Computed values

According to HSE06-D3(BJ)//r²SCAN+rVV10, the reaction HfCl* + F* + HCl(g) → HfCl2* + HF(g) at a top Hf atom (originally bonded to already come out onto the surface, 6.3 Å from its site, and has 6 F) on F-terminated m-HfO2(-111) (18.3 F nm⁻²) (reconstructed surface, 1.31 nm² cell) (remark: not checked against measurements; the surface has many rebuilt forms, and lower ones may exist; the surface is metastable, as it has a lower form) has a reaction energy for uptake of the ligand of 0.15 eV. According to B2GP-PLYP-D3(BJ)//ωB97X-D3(BJ), the gas-phase dissociative ionization e⁻ + SbEtCl2 → SbCl2 + C2H5⁺ + 2 e⁻ (remark: not checked against measurements) has a reaction threshold energy from thermochemistry at 0 K of 10.46 eV. According to binary-encounter-Bethe (BEB) theory on Hartree-Fock orbitals with an ωB97M-V threshold, gaseous Zr(NH2) (name: amidozirconium) (remark: not checked against measurements; Hartree-Fock's electronic state may differ from DFT's; a ground state's spin is unsure) has an electron-impact total ionization cross section (TICS) at 8 eV of 1.19 Å², an electron-impact total ionization cross section (TICS) at 10 eV of 2.48 Å², an electron-impact total ionization cross section (TICS) at 12 eV of 3.61 Å², an electron-impact total ionization cross section (TICS) at 15 eV of 4.99 Å², an electron-impact total ionization cross section (TICS) at 20 eV of 6.65 Å² and an electron-impact total ionization cross section (TICS) at 30 eV of 8.28 Å². At the HSE06 level, Na substituting for Ga (Na_Ga) in beta-Ga2O3 (at the 4i position with 6 O nearest neighbours at 1.99 Å on average) shows a luminescence band width at room temperature for capture of an electron by the defect with charge -1 of 0.69 eV. At the r²SCAN level, brittle cleavage on a (111) plane containing an interstitial hydrogen layer in Al [No. 225] (29.04 H nm⁻² = 2 H per 2D primitive cell, cell charge q = 0, layer spacing d = 2.30 Å at the cut, H-bearing surface relaxed after cleavage) shows an E_vac − EF (of the face with H) of 4.0 eV. At the BEEF-vdW on rescaled rev-vdW-DF2 geometries level, the (112) slab of tetragonal MoSi2 with one B atom substituted at the Mo site 1.1 Å below its Si-terminated surface (B does not stay on-site when relaxed) (remark: the same calculation in rev-vdW-DF2 missed its lab check on pure metals; metastable, as a structure with a displaced host atom lies lower; reference state: metastable, as the impurity lies lower away from the site) shows a segregation energy E_seg with respect to the same type of site at a depth of 5.0 Å (negative if this site is favoured) of -1.22 eV. At the ωB97X-D3(BJ) level, gaseous AlCl2(NH3)⁺ (singlet, cation of: amminedichloroaluminium) shows a ZPE of 1.171 eV and a highest vibrational frequency in the harmonic approximation of 3523 cm⁻¹. At the transition-state theory on rev-vdW-DF2//r²SCAN+rVV10 level, MoO2Cl2 adsorbed on a full inhibitor layer of 3-hexyne (bound by hexyne → C6H9* + ½ H2; 2.7 per nm²), less one molecule per cell, on bare Cu(111) (1.48 nm² cell, gas at 10 Pa) (remark: not checked against measurements; with estimated vibrations) shows a log₁₀ of the equilibrium fractional surface coverage of the undissociated molecule at 400 °C, reactions excluded of -5.0. At the rev-vdW-DF2 level, atomic Ru adsorbed on Ru(0001) precovered with 1.9 C6H6 per nm² (slab area 1.59 × 10⁻¹⁴ cm² per cell) (remark: this method missed its lab check on clean surfaces) shows a formation energy with respect to Ru(s) of 1.58 eV. According to LDA, SrTiO3 perovskite (2 La_Sr + 1 Sr vacancy per 8 f.u.) (lowest arrangement found, stress-free, space group P-4m2, pseudocubic axes a ≤ b ≤ c, single domain at 0 K and fixed strain) (remark: the same calculation in r2SCAN+rVV10 missed its lab check; omits the quantum motion that keeps real SrTiO3 non-polar) has a dielectric constant along c between fields of ±1 MV/cm of 169, an induced polarization along c at 1 MV/cm of 14.86 μC/cm2 and a stored energy density at 1 MV/cm along the c axis of 6.40 J/cm³. According to ωB97M-V//ωB97X-D3(BJ), gaseous SF4 (name: sulfur tetrafluoride) has a F 2p weight in the hole orbital created by vertical ionization of 59 %, a S 3p weight in the hole orbital created by vertical ionization of 19 %, a S 3s weight in the hole orbital created by vertical ionization of 19 % and an rms radius of the hole orbital for vertical ionization of 1.6 Å. At the LAK + Boltzmann transport with a constant mean free path level, RhSn2 [No. 140] (crystal structure from r2SCAN) (remark: not checked against measurements) shows a three-axis average of the transverse orbital MR at a field-mean free path product of 100 T nm of 2.0 %, a three-axis average of the transverse orbital MR at a field-mean free path product of 1000 T nm of 48 %, a longitudinal orbital magnetoresistance Δρ/ρ at Bℓ = 100 T nm, averaged over three axes of 1.2 % and a longitudinal orbital magnetoresistance Δρ/ρ at Bℓ = 1000 T nm, averaged over three axes of 17 %. At the ωB97M-V without VV10//ωB97X-D3(BJ) level, gaseous Ga(MeCp) (name: (methylcyclopentadienyl)gallium) shows a net dipole moment of 0.35 D. According to rev-vdW-DF2, Mo(CO)3* dissociation into Mo(CO)2* and CO* on Mo(111) has a Mo–C distance in the transition state, breaking bond of 2.60 Å, a magnitude of the imaginary vibrational wavenumber at the saddle point, slab kept rigid of 66 cm⁻¹, a Bader charge on the adsorbate in the transition state (net) of -2.52 e and a zero-point energy contribution to the forward activation barrier of -0.09 eV. At the HSE06 on r²SCAN geometries level, an In atom (bonded to 5 O; 2.72 Å from the defect) at an O vacancy holding one H (charge +1; as H on metal; the missing O was bonded to 3 In and 1 Zn; nearest metals Zn at 2.1 Å, In at 2.1 Å, In at 2.6 Å, In at 3.1 Å and In at 3.2 Å) in amorphous In-Zn oxide (In:Zn = 1:2) (remark: such values missed their lab check, which had only other elements; a learned potential made the glass) shows a ¹¹⁵In NMR quadrupolar coupling parameter C_Q of 197 MHz. At the B2GP-PLYP-D3(BJ)//ωB97X-D3(BJ) level, the gas-phase EI fragmentation pathway SiClI + e⁻ → SiCl + I⁺ + 2e⁻ (remark: not checked against measurements) shows a reaction threshold energy from thermochemistry at 0 K of 13.19 eV. At the HSE06-D3//r²SCAN+rVV10 level, AlCl adsorbate on the (101) surface of α-cristobalite SiO2 with a single silanol coverage of 4.9 per nm² (molecularly adsorbed at 0.61 per nm²) (remark: the same calculation in r2SCAN+rVV10 missed its lab check; at best metastable, as a reacted form is lower in r2SCAN+rVV10) shows an adsorption energy (negative if bound) of -0.80 eV. At the r²SCAN level, the 48 In atoms in amorphous In-Ga-Zn oxide (In:Ga:Zn = 4:1:1) (defect-free, quenched sample 4) (remark: not checked against measurements; a learned potential made the glass) shows an initial-state In 1s core-level shift (CLS) from the mean binding energy of all In sites, averaged over the 18 with 5 O nearest neighbours of 0.12 eV and an initial-state In 1s core-level shift (CLS) from the mean binding energy of all In sites, averaged over the 28 with 6 O nearest neighbours of -0.10 eV. According to LDA, wurtzite AlN with Li on 16.7% of the cation sites and Ta on 16.7% of the cation sites (stress-free, one quasi-random Al32Li8Ta8N48 cell, single domain) (remark: not checked against measurements; functionals disagree widely) has a piezoelectric coefficient e33 of 4.20 C m⁻². According to PBEsol, a single C atom adsorbed on Ag(111) (remark: the same calculation in r2SCAN+rVV10 missed its lab check on barriers) has a hopping barrier along the easiest diffusion direction of 0.193 eV. At the r²SCAN + defect scattering theory level, hydrogen displaced off-center from the ruthenium lattice site in RuSi [No. 221] (remark: not checked against measurements) shows a dρ_0/dc (c → 0) of 3.88 μΩ cm per at.%. At the PBEsol on HSE06 geometries level, Ti substituting for Zr (Ti_Zr) in monoclinic O2Zr [No. 14] (+2 charge state, S = 1, near-C1 symmetry) (remark: a lower, rearranged state exists) shows a net spin magnetization summed over all O sites of 2.10 electrons, a net spin magnetization summed over all Ti sites of -0.05 electrons and a net spin magnetization summed over all Zr sites of -0.05 electrons. According to RPBE + harmonic transition-state theory on rescaled r²SCAN geometries and vibrations, H interstitial migration in CMo2 [No. 60] (fastest diffusion direction [001], 1 bar H2, dilute limit assumed, tunneling and compound formation neglected) (remark: not checked against measurements) has a log₁₀ of the permeability Φ (atoms m⁻¹ s⁻¹) at 100 °C of 6.9, a log₁₀ of the permeability Φ (atoms m⁻¹ s⁻¹) at 400 °C of 12.3 and a log₁₀ of the permeability Φ (atoms m⁻¹ s⁻¹) at 800 °C of 14.8. At the rev-vdW-DF2 level, gaseous Nb(C5H15N2Si)2(NHtBu)(NtBu) (C5H15N2Si has SMILES CN(C)[N-][Si](C)(C)C) (from the crystal with space group P21/c, 4 formula units per primitive cell, an ordered model of a disordered crystal) shows a permanent electric dipole moment (μ) of 3.59 D and a mean Nb–N bond distance of 2.104 Å. At the B3LYP-D4/C-PCM level, TS1 (Si(OH)3-OSi(OH)3 + H3PO4, Si–O cleavage, SiO2 cluster model, aq.) (3 further explicit waters, etchant at 1 mol/L, associative path; at this point: Si-O forms) shows an interatomic distance r(Si-O) for the bond to the departing group of 1.636 Å, an absolute value of the imaginary frequency of 104 cm⁻¹, a silicon–oxygen separation along the forming bond of 2.243 Å and an entering group–reaction centre–leaving group angle of 81 °. At the HISS level, interstitial O in a non-crystalline In-Ga-Zn mixed oxide (In:Ga:Zn = 2:3:1 by moles of metal) (at a site where it rests at charge 0 as a peroxide ion, with O bonded to Ga at 1.93 Å, In at 2.18 Å, In at 2.41 Å, and O bonded to Ga at 2.04 Å, Ga at 2.25 Å) (remark: a learned potential made the glass; not checked against measurements, and a related check on crystals missed; a single hole may be bound too weakly; one site in one model) shows an acceptor level (-1/0) below Ec of 1.24 eV, a double acceptor level (-2/-1) below Ec of 1.92 eV, an acceptor ionization energy (-1/0) of 2.42 eV and a double acceptor level (-2/-1) above Ev of 1.73 eV. At the r²SCAN level, a Si dangling bond (backed by three Si) near the interface of HfO2/SiO2 on Si(001) (0.6 Å into the Si from interface 4, the lower (001) face of Si against SiO2, total charge 0, reaction: Si-H + H2O → Si-OH + H2) (remark: one path at one site in one model; an end point may not be fully relaxed; not checked against measurements) shows a transition state (TS) energy with the non-interacting neutral passivated defect and H2O gas molecule as the reference of 1.77 eV. According to ωB97X-D3(BJ), an intermediate of the gas-phase silylation Ru(EtCp)2 + SiH4 → Ru(EtCp)(SiH3) + EtCpH (singlet, whose only reacting bonds are the old Ru-C and the new Ru-Si; EtCpH: 1-ethylcyclopentadiene) has a r(Ru–C) of the scissile bond of 2.16 Å, a Ru–C Mayer BO (bond cleaved in the reaction) of 2.08, a r(H–Si) of the scissile bond of 2.16 Å, a H–Si Mayer BO (bond cleaved in the reaction) of 0.17, a d(Ru–Si) for the bond formed by the reaction of 2.34 Å and a ruthenium-silicon bond order from Mayer analysis for the bond that the reaction forms of 0.88. At the DD-PBE0 on HSE06 geometries level, the O self-interstitial (O_i) in tetragonal rutile O2Sn (charge +1, spin 1/2, about C1 symmetry, nucleus: Sn with 6 O at 1.96 to 2.11 Å, 2.11 Å from the atom with the most spin) (remark: the isotropic part lacks core polarization) shows a Fermi contact term of the ¹¹⁹Sn hyperfine interaction of 32.8 MHz and an axial component b of the tin-119 hyperfine tensor (A∥ = A_iso + 2b) of -2.74 MHz. According to r²SCAN+rVV10, monolayer MoS2 with 0.7 S per nm² replaced by O (periodic surface cell, 1.40 nm² in area) has a back bonds broken per computational cell of 0.0. At the optB88-vdW//rev-vdW-DF2 level, the reaction Zn(C2H5)(acac)* → Zn(C2H5)* + acac* on Ir(111) (acac: acetylacetonate) (remark: this method puts whole depositions too far uphill) shows a reaction energy at infinite separation of the adsorbed species of 0.16 eV. At the HSE06 on r²SCAN geometries level, a Zn atom (bonded to 4 O at 1.93 to 1.97 Å) in amorphous In-Zn-O with In:Zn = 1:3 (quenched structure 1, no defects) (remark: such values missed their lab check; a learned potential made the glass) shows a ⁶⁷Zn quadrupolar coupling constant C_Q of -12.1 MHz.